Simulation summary

Crystal	Symmetry	Case	Functional	Remark	Result
Y4InSnC2	P-6m2	-	r²SCAN	-	formation energy -0.65 eV/atom
stannite Cu2CdSiTe4	-	Co on the Cd site, substituted fraction x = 1/4	r2SCAN+rVV10	doubtful: it includes the strain energy of another functional's geometry	substitution energy 1.16 eV
Ca3SiO5	P6_3mc	Cl on the O site (site 3 of 3), substituted fraction x = 1/20	HSE	-	theoretical widest gap near the Fermi level 2.157 eV; theoretical gap between filled and empty levels 2.157 eV; net spin moment of the cell 1 μB; largest spin moment on one atom 0.069 μB
(11-20) OsTlO3 surface	R-3	10.7 Å thick	HSE	-	electron affinity 4.20 eV
NdN	Fm-3m	(110) surface, 8.8 Å film	GGA-PBEsol	-	density of states within about 0.2 eV of the Fermi level 2.571 states/eV per atom; spin polarisation near the Fermi level 99.19 %; largest spin moment on one atom 3.052 μB
(010) V11Cr surface	Cmmm	6.3 Å thick	LDA	-	work function 5.23 eV
Pt4CoNiCu8	P2/m	-	GGA-PBEsol	-	formation energy -0.03 eV/atom
KH3Cu2S2O10	C2/m	neutral missing Cu atom, cell size N_atoms = 36	r2SCAN+D4	-	net spin moment of the cell 1 μB; largest spin moment on one atom 0.684 μB
Ag3SiTe4	Pmn2_1	neutral missing Te atom (site 2 of 3), cell size N_atoms = 32	r²SCAN	-	density of states within about 0.4 eV of the Fermi level 0.433 states/eV per atom
ordered Cs0.5Rb0.5NaSe0.75S0.25	I4mm	-	MACE-MPA-0 (machine-learned potential)	-	shear modulus (Hill average) 10.53 GPa; Young's modulus (Hill average) 27.11 GPa; highest zone-centre vibration of the computed cell 195.4 cm⁻¹; energy of mixing from CsRbNa2S2 and CsRbNa2Se2 in the P4mm structure 3.768 meV/atom; Poisson's ratio (Hill average) 0.287; longitudinal speed of sound in a polycrystal 3.217 km/s
(010) AgAuS2 surface	C2/m	5.4 Å thick	HSE	-	density of states within about 0.2 eV of the Fermi level 0.569 states/eV per atom
Sr4ZnIn	-	thin film exposing the (110) face, thickness ~8 Å, Al replacing the outermost In atoms	HSE	-	work function 2.82 eV
ordered TaW0.5Mo0.5S4	P-6m2	Sb on the S site (site 2 of 4), 3.12% Sb substitution	r2SCAN+D3(BJ)	-	lattice constant a 3.255 Å; lattice constant c 24.72 Å; mean distance from the doped site to its 3 nearest neighbours 2.770 Å; change in volume per atom 1.151 %
Cd2ZnSe3	-	thin film exposing the (110) face, ~8 Å thick ({21-30} of the parent hexagonal lattice)	HSE12	-	electron affinity 3.65 eV
Hf2RuGe2	P4/mbm	(100) surface, 9.6 Å film	SevenNet-0 (machine-learned potential)	-	surface energy 1.64 J/m2
L12 TiPt3	Pm-3m	Mo substituting for Ti, 1 in 8	GGA-PBEsol	-	density of states within about 0.4 eV of the Fermi level 0.834 states/eV per atom; spin polarisation near the Fermi level 11.21 %; net spin moment of the cell 1.81 μB; largest spin moment on one atom 0.899 μB
ScHfN2	R-3m	neutral Hf on the Sc site, cell size N_atoms = 28	r²SCAN	-	mean outward shift of the defect site's first shell of neighbours -0.016 Å; largest shift of a host atom 0.018 Å
La5B2N4O2	P-1	neutral missing O atom, cell size N_atoms = 26	r²SCAN	-	mean outward shift of the defect site's first shell of neighbours 0.052 Å; largest shift of a host atom 0.084 Å
Pd2AuSn	P4/mmm	neutral interstitial O atom, cell size N_atoms = 32	GGA-PBEsol	-	density of states within about 0.4 eV of the Fermi level 0.405 states/eV per atom
InGa5Te4S2	Cm	nanosheet, 2-layer slab	rVV10	-	hole mass (harmonic mean over directions) 1.307 m_e
Ca4Cu3AgCo2O4S4	C222	-	GGA-PBEsol	-	density 5.033 g/cm³; mean distance to the nearest neighbour 2.242 Å; lattice constant a 5.328 Å; lattice constant b 17.87 Å; lattice constant c 5.328 Å; mean distance from Cu to its 8 nearest neighbours 2.545 Å
Ti2C	I4_1/amd	Li on the Ti site, substituted fraction x = 1/16	PBEsol+DMFT	-	largest lasting moment of a d shell in the paramagnet 0.131 μB; largest instantaneous moment of a d shell 1.567 μB
ordered Mg0.25Hg0.25Zn0.5Se	I-4	-	HSE	-	bulk modulus 55 GPa
Mn3B2O6	Pnnm	Se substituting for O (site 1 of 2), 1 in 24	GGA-PBEsol	not the ground state	net spin moment of the cell 60 μB; largest spin moment on one atom 4.324 μB